Simulation summary

Neutral In on the Ag site (In_Ag) (6-fold site) in Ag8 In3 Sr3 (C2/m, No. 12) (28-site supercell) was studied in r2SCAN+SOC, where its density of states N(E) averaged over approximately EF ± 0.4 eV equals 0.420 states/eV per atom.